Relaxed structures from a DFT study of Mn on In's site at the In core of the Lomer edge dislocation in InP (F-43m)

They can include metastable forms and reference structures, such as a clean host or a free molecule. Learned potentials proposed many of the starting structures, and made any amorphous part.

The defect in the dipole's cell (In279MnP280, net moment 4 μB), relaxed in r2SCAN:
560
Lattice="20.6708 -20.9767 -2.0937 20.6722 20.9767 2.0832 0 0 16.707" pbc="T T T"
In 16.335 -0.879 -0.051
In 20.706 -18.764 -0.005
P 22.863 -17.26 -0.006
P 18.73 -17.212 -0.005
In 21.263 -12.775 -0.006
In 25.396 -12.802 -0.008
In 17.209 -12.649 -0.005
In 13.133 -12.449 -0.004
P 23.347 -11.262 -0.008
P 27.552 -11.343 -0.007
P 19.283 -11.204 -0.005
P 11.023 -11.096 -0.003
P 15.233 -11.101 -0.004
In 8.953 -6.925 -0.001
In 13.117 -6.915 -0.007
In 17.193 -6.833 -0.003
In 21.196 -6.737 -0.008
In 25.351 -6.731 -0.008
In 29.579 -6.646 -0.008
In 33.805 -6.648 -0.009
P 11.031 -5.554 0.01
P 6.944 -5.428 -0.007
P 15.125 -5.42 -0.019
P 19.123 -5.224 -0.011
P 23.232 -5.222 -0.008
P 27.411 -5.171 -0.008
P 35.975 -5.174 -0.009
P 31.693 -5.057 -0.009
In 9.673 -1.205 0.017
In 12.41 -1.205 0.014
In 1.574 -0.765 0.001
In 5.733 -0.842 0.003
In 20.468 -0.769 -0.01
In 24.678 -0.735 -0.007
In 38.705 -0.735 -0.01
In 28.962 -0.646 -0.008
In 34.42 -0.646 -0.009
P 20.234 -20.21 2.083
In 23.125 -15.784 2.082
In 19.004 -15.745 2.083
P 21.112 -14.251 2.083
P 25.281 -14.311 2.082
P 17.118 -14.083 2.084
In 19.298 -9.756 2.083
In 23.362 -9.759 2.081
In 27.545 -9.792 2.081
In 11.028 -9.688 2.083
In 15.222 -9.698 2.085
P 8.921 -8.329 2.088
P 13.13 -8.322 2.083
P 17.273 -8.256 2.084
P 25.449 -8.252 2.081
P 21.313 -8.219 2.081
P 29.62 -8.201 2.08
In 11.029 -4.128 2.087
In 7.069 -4.014 2.086
In 14.994 -4.019 2.081
In 18.895 -3.767 2.081
In 23.01 -3.738 2.082
In 27.257 -3.66 2.081
In 36.127 -3.661 2.079
In 31.692 -3.507 2.08
P 9.08 -2.577 2.086
P 12.98 -2.583 2.086
P 5.261 -2.278 2.088
P 16.792 -2.275 2.075
P 20.878 -2.221 2.081
P 25.043 -2.206 2.082
P 38.344 -2.207 2.078
P 29.362 -2.114 2.081
P 34.024 -2.115 2.079
In 8.512 2.015 2.089
In 13.549 2.003 2.078
In 4.216 2.183 2.089
In 17.828 2.173 2.08
In 22.007 2.209 2.082
In 26.1 2.25 2.082
In 37.285 2.25 2.079
In 29.916 2.759 2.081
In 33.469 2.759 2.08
P 11.024 3.212 2.086
P 6.462 3.613 2.087
P 15.586 3.613 2.085
P 19.851 3.712 2.082
P 23.982 3.763 2.082
P 27.808 4.071 2.081
P 35.577 4.07 2.079
P 31.692 4.472 2.08
In 8.942 8.017 2.088
In 13.1 8.014 2.086
In 17.32 8.169 2.082
In 21.45 8.192 2.077
In 25.506 8.325 2.08
In 29.585 8.528 2.081
P 11.022 9.612 2.086
P 15.163 9.63 2.084
P 19.369 9.711 2.082
P 23.429 9.768 2.079
P 27.482 9.875 2.081
In 25.536 14.147 2.08
In 17.363 14.241 2.084
In 21.521 14.236 2.083
P 19.485 15.752 2.083
P 23.598 15.75 2.082
In 20.706 -18.763 4.171
P 22.863 -17.26 4.171
P 18.73 -17.212 4.172
In 21.263 -12.775 4.171
In 25.396 -12.802 4.171
In 17.21 -12.65 4.173
In 13.131 -12.449 4.173
P 23.347 -11.262 4.171
P 27.552 -11.343 4.169
P 19.284 -11.204 4.172
P 11.024 -11.092 4.174
P 15.233 -11.103 4.173
In 8.954 -6.919 4.174
In 13.101 -6.917 4.173
In 17.192 -6.834 4.172
In 21.2 -6.741 4.171
In 25.354 -6.733 4.17
In 29.58 -6.647 4.169
In 33.805 -6.649 4.168
P 11.026 -5.54 4.173
P 6.936 -5.434 4.174
P 15.116 -5.434 4.173
P 19.127 -5.228 4.171
P 23.235 -5.224 4.171
P 27.413 -5.173 4.169
P 35.974 -5.174 4.168
P 31.693 -5.058 4.168
In 9.663 -1.222 4.173
In 12.403 -1.229 4.174
In 16.323 -0.851 4.172
In 1.573 -0.766 4.176
In 5.732 -0.843 4.175
In 20.474 -0.771 4.171
In 24.682 -0.735 4.17
In 38.704 -0.735 4.167
In 28.964 -0.646 4.169
In 34.42 -0.646 4.168
P 7.943 0.618 4.175
P 14.113 0.618 4.173
P 3.758 0.736 4.176
P 18.29 0.735 4.172
P 22.482 0.766 4.171
P 26.698 0.828 4.17
P 36.689 0.828 4.167
P 30.576 1.376 4.169
P 32.81 1.377 4.168
In 11.024 4.807 4.174
In 6.656 5.108 4.175
In 15.39 5.104 4.173
In 19.59 5.187 4.172
In 23.711 5.229 4.171
In 27.696 5.507 4.17
In 35.691 5.506 4.168
In 31.693 5.826 4.168
P 8.921 6.448 4.174
P 13.124 6.447 4.173
P 17.435 6.664 4.173
P 21.603 6.723 4.172
P 25.596 6.893 4.17
P 29.588 7.137 4.17
P 33.799 7.135 4.168
In 11.022 11.175 4.174
In 15.17 11.18 4.173
In 19.355 11.213 4.172
In 23.42 11.216 4.169
In 27.497 11.278 4.17
P 17.268 12.721 4.172
P 25.445 12.722 4.167
P 13.096 12.773 4.173
P 21.405 12.756 4.171
In 19.704 17.238 4.172
In 23.823 17.213 4.171
P 21.84 18.756 4.171
P 20.235 -20.21 6.26
In 23.126 -15.785 6.259
In 19.004 -15.745 6.26
P 21.112 -14.252 6.26
P 25.282 -14.312 6.26
P 17.118 -14.084 6.261
In 19.298 -9.756 6.261
In 23.362 -9.758 6.259
In 27.546 -9.792 6.258
In 11.029 -9.688 6.264
In 15.223 -9.698 6.26
P 8.922 -8.328 6.261
P 13.13 -8.321 6.264
P 17.273 -8.256 6.261
P 25.449 -8.252 6.259
P 21.313 -8.218 6.261
P 29.62 -8.201 6.258
In 11.029 -4.129 6.26
In 7.069 -4.014 6.262
In 14.995 -4.019 6.265
In 18.896 -3.767 6.262
In 23.01 -3.738 6.259
In 27.257 -3.66 6.258
In 36.127 -3.661 6.256
In 31.692 -3.507 6.257
P 9.08 -2.577 6.261
P 12.98 -2.583 6.261
P 5.261 -2.278 6.263
P 16.793 -2.275 6.27
P 20.878 -2.221 6.261
P 25.043 -2.206 6.259
P 38.344 -2.207 6.255
P 29.362 -2.114 6.258
P 34.024 -2.115 6.256
In 8.512 2.015 6.26
In 13.549 2.003 6.268
In 4.216 2.183 6.263
In 17.828 2.173 6.263
In 22.007 2.209 6.26
In 26.1 2.25 6.259
In 37.285 2.251 6.255
In 29.916 2.759 6.257
In 33.469 2.759 6.257
P 11.024 3.212 6.262
P 6.462 3.613 6.263
P 15.586 3.613 6.261
P 19.851 3.712 6.261
P 23.983 3.763 6.26
P 27.808 4.071 6.258
P 35.577 4.07 6.257
P 31.693 4.472 6.257
In 8.942 8.017 6.261
In 13.1 8.014 6.261
In 17.32 8.169 6.263
In 21.451 8.193 6.265
In 25.505 8.325 6.26
In 29.587 8.531 6.258
P 11.022 9.612 6.262
P 15.163 9.63 6.262
P 19.37 9.712 6.262
P 23.43 9.771 6.261
P 27.481 9.874 6.259
In 25.531 14.143 6.258
In 17.362 14.241 6.261
In 21.518 14.234 6.26
P 23.594 15.748 6.259
P 19.482 15.751 6.26
In 20.707 -18.764 8.348
P 22.865 -17.261 8.348
P 18.731 -17.213 8.349
In 21.263 -12.774 8.348
In 25.395 -12.801 8.347
In 17.209 -12.648 8.349
P 23.346 -11.261 8.348
P 27.551 -11.342 8.346
P 19.283 -11.204 8.349
P 15.233 -11.101 8.349
In 8.954 -6.925 8.35
In 17.194 -6.833 8.348
In 25.351 -6.731 8.347
In 29.579 -6.647 8.346
In 33.805 -6.648 8.345
P 11.031 -5.554 8.337
P 23.232 -5.222 8.349
P 27.411 -5.172 8.347
P 35.975 -5.174 8.345
P 31.693 -5.057 8.346
In 9.673 -1.205 8.329
In 12.411 -1.206 8.334
In 5.733 -0.841 8.348
In 24.678 -0.735 8.348
In 38.705 -0.735 8.343
In 28.962 -0.646 8.346
In 34.42 -0.646 8.345
P 18.285 0.734 8.349
P 22.479 0.766 8.349
P 26.695 0.827 8.348
P 36.689 0.827 8.344
P 30.575 1.376 8.345
P 32.808 1.376 8.345
In 11.018 4.817 8.344
In 27.694 5.506 8.346
In 35.69 5.505 8.345
In 31.692 5.826 8.346
P 13.122 6.449 8.349
P 8.917 6.453 8.349
P 25.591 6.89 8.348
P 29.586 7.136 8.345
P 33.798 7.135 8.345
In 23.423 11.221 8.349
In 27.498 11.279 8.346
P 17.267 12.722 8.35
P 25.448 12.725 8.35
P 21.405 12.757 8.349
In 19.704 17.238 8.348
In 23.823 17.213 8.347
P 21.84 18.756 8.348
In 13.132 -12.449 8.35
P 11.023 -11.096 8.35
In 13.117 -6.915 8.353
In 21.196 -6.737 8.351
P 6.946 -5.426 8.357
P 15.126 -5.419 8.365
P 19.124 -5.224 8.354
In 16.336 -0.879 8.395
In 1.574 -0.766 8.352
In 20.468 -0.769 8.353
P 7.943 0.622 8.351
P 14.127 0.627 8.362
P 3.76 0.737 8.352
In 6.657 5.105 8.352
In 15.386 5.101 8.353
In 19.578 5.169 8.362
In 23.706 5.226 8.351
P 17.432 6.66 8.351
P 21.592 6.712 8.354
In 11.021 11.175 8.35
In 15.168 11.181 8.35
In 19.354 11.215 8.35
P 13.095 12.774 8.35
P 20.243 -20.211 10.437
In 23.125 -15.784 10.436
In 19.003 -15.745 10.437
P 21.112 -14.252 10.436
P 25.281 -14.311 10.435
P 17.118 -14.084 10.437
In 19.297 -9.755 10.437
In 23.36 -9.757 10.436
In 27.545 -9.792 10.435
In 11.027 -9.692 10.439
In 15.225 -9.697 10.438
P 8.924 -8.328 10.44
P 13.128 -8.326 10.438
P 17.274 -8.253 10.438
P 25.448 -8.252 10.435
P 21.312 -8.217 10.439
P 29.619 -8.201 10.434
In 11.051 -4.162 10.426
In 7.078 -4.007 10.446
In 18.852 -3.744 10.432
In 22.995 -3.735 10.437
In 27.25 -3.658 10.436
In 36.128 -3.661 10.433
In 31.689 -3.506 10.434
P 9.118 -2.586 10.414
P 12.984 -2.594 10.408
P 5.274 -2.271 10.442
P 20.86 -2.222 10.44
P 25.032 -2.206 10.437
P 38.347 -2.207 10.432
P 29.357 -2.114 10.435
P 34.024 -2.115 10.433
In 8.524 2.019 10.433
In 13.509 2.01 10.45
In 4.22 2.184 10.438
In 21.992 2.204 10.44
In 26.093 2.249 10.436
In 37.284 2.25 10.432
In 29.912 2.758 10.433
In 33.466 2.758 10.434
P 11.012 3.228 10.434
P 6.468 3.609 10.443
P 15.564 3.608 10.438
P 23.971 3.757 10.439
P 27.803 4.069 10.434
P 35.575 4.069 10.433
P 31.689 4.471 10.434
In 8.942 8.018 10.438
In 13.098 8.014 10.438
In 17.318 8.17 10.439
In 21.45 8.196 10.438
In 25.506 8.326 10.436
In 29.585 8.528 10.434
P 11.021 9.613 10.439
P 15.161 9.631 10.438
P 19.368 9.712 10.438
P 23.43 9.771 10.437
P 27.482 9.876 10.435
In 25.537 14.149 10.438
In 17.363 14.242 10.438
In 21.521 14.237 10.437
P 19.485 15.753 10.438
P 23.598 15.751 10.437
In 15.045 -3.983 10.455
In 17.787 2.136 10.461
P 19.819 3.682 10.451
P 16.802 -2.193 10.552
In 20.707 -18.763 12.525
P 22.864 -17.261 12.524
P 18.731 -17.212 12.525
In 21.263 -12.775 12.525
In 25.395 -12.801 12.524
In 17.21 -12.649 12.526
In 13.132 -12.45 12.527
P 23.346 -11.262 12.524
P 27.551 -11.342 12.523
P 19.283 -11.204 12.525
P 11.023 -11.097 12.527
P 15.233 -11.102 12.526
In 8.958 -6.924 12.528
In 13.11 -6.92 12.527
In 17.199 -6.827 12.526
In 21.187 -6.731 12.525
In 25.348 -6.731 12.524
In 29.578 -6.646 12.523
In 33.805 -6.648 12.522
P 11.032 -5.545 12.527
P 6.946 -5.431 12.528
P 15.119 -5.428 12.527
P 19.121 -5.21 12.525
P 23.229 -5.222 12.524
P 27.409 -5.172 12.523
P 35.975 -5.174 12.521
P 31.692 -5.058 12.522
In 9.659 -1.294 12.528
In 12.544 -1.28 12.527
In 1.584 -0.766 12.53
In 5.755 -0.837 12.529
Mn 16.21 -0.829 12.526
In 20.389 -0.774 12.525
In 24.65 -0.735 12.524
In 38.709 -0.735 12.52
In 28.952 -0.645 12.523
In 34.42 -0.646 12.521
P 8.003 0.608 12.528
P 18.123 0.621 12.525
P 3.777 0.738 12.53
P 14.148 0.651 12.527
P 22.427 0.747 12.524
P 26.675 0.822 12.524
P 36.692 0.827 12.52
P 30.57 1.376 12.522
P 32.804 1.375 12.522
In 11.016 4.818 12.527
In 6.656 5.108 12.528
In 15.384 5.099 12.526
In 19.58 5.178 12.525
In 23.706 5.227 12.524
In 27.693 5.505 12.523
In 35.69 5.505 12.521
In 31.691 5.826 12.522
P 13.12 6.449 12.527
P 8.916 6.454 12.528
P 17.429 6.661 12.526
P 21.594 6.716 12.525
P 25.592 6.891 12.523
P 29.586 7.135 12.522
P 33.797 7.134 12.521
In 11.021 11.175 12.528
In 15.168 11.181 12.527
In 19.354 11.215 12.526
In 23.422 11.22 12.524
In 27.499 11.279 12.524
P 17.267 12.722 12.526
P 25.448 12.724 12.524
P 13.095 12.774 12.527
P 21.405 12.757 12.525
In 19.709 17.239 12.526
In 23.833 17.215 12.525
P 21.848 18.757 12.525
P 16.801 -2.193 14.499
P 20.235 -20.21 14.613
In 23.125 -15.785 14.613
In 19.004 -15.745 14.613
P 21.112 -14.252 14.613
P 25.282 -14.313 14.611
P 17.118 -14.084 14.614
In 19.297 -9.755 14.614
In 23.36 -9.757 14.611
In 27.545 -9.792 14.612
In 11.027 -9.693 14.616
In 15.225 -9.697 14.614
P 8.924 -8.328 14.616
P 13.128 -8.326 14.615
P 17.274 -8.254 14.613
P 25.448 -8.252 14.611
P 21.312 -8.217 14.611
P 29.619 -8.201 14.611
In 11.05 -4.162 14.629
In 7.077 -4.008 14.611
In 15.045 -3.983 14.599
In 18.852 -3.744 14.618
In 22.995 -3.734 14.611
In 27.25 -3.658 14.61
In 36.129 -3.661 14.61
In 31.689 -3.506 14.61
P 9.117 -2.587 14.64
P 12.984 -2.593 14.647
P 5.273 -2.271 14.616
P 20.859 -2.223 14.61
P 25.031 -2.206 14.611
P 38.347 -2.207 14.609
P 29.357 -2.114 14.61
P 34.024 -2.115 14.61
In 8.524 2.019 14.624
In 13.509 2.01 14.604
In 17.786 2.136 14.59
In 4.22 2.185 14.621
In 21.992 2.204 14.609
In 26.093 2.248 14.612
In 37.284 2.25 14.609
In 29.912 2.758 14.611
In 33.466 2.758 14.609
P 11.012 3.228 14.621
P 6.468 3.609 14.614
P 15.564 3.608 14.615
P 19.819 3.681 14.599
P 23.971 3.757 14.61
P 27.803 4.068 14.61
P 35.575 4.069 14.609
P 31.689 4.472 14.61
In 8.942 8.018 14.618
In 13.098 8.014 14.616
In 17.318 8.17 14.613
In 21.45 8.196 14.612
In 25.505 8.326 14.611
In 29.585 8.528 14.611
P 11.021 9.613 14.616
P 15.161 9.63 14.615
P 19.368 9.712 14.614
P 23.43 9.771 14.612
P 27.482 9.874 14.611
In 25.534 14.147 14.612
In 17.363 14.242 14.615
In 21.521 14.237 14.613
P 19.485 15.753 14.614
P 23.599 15.752 14.613
P 7.942 0.622 16.706
P 14.127 0.627 16.691
P 3.759 0.737 16.707
P 18.285 0.733 16.701
P 22.478 0.766 16.7
P 26.695 0.827 16.7
P 36.689 0.828 16.697
P 30.575 1.376 16.699
P 32.808 1.377 16.699
In 11.018 4.816 16.711
In 6.657 5.105 16.705
In 15.385 5.1 16.7
In 19.578 5.168 16.688
In 23.706 5.225 16.698
In 27.693 5.504 16.699
In 35.69 5.505 16.698
In 31.692 5.826 16.699
P 13.122 6.449 16.705
P 8.917 6.452 16.706
P 17.432 6.66 16.7
P 21.592 6.711 16.695
P 25.591 6.89 16.699
P 29.586 7.134 16.699
P 33.798 7.134 16.698
In 11.021 11.175 16.705
In 15.168 11.181 16.703
In 19.355 11.215 16.701
In 23.422 11.22 16.7
In 27.499 11.279 16.699
P 17.267 12.722 16.703
P 25.448 12.723 16.699
P 13.095 12.774 16.704
P 21.405 12.757 16.701
In 19.709 17.239 16.702
In 23.833 17.215 16.701
P 21.848 18.757 16.701
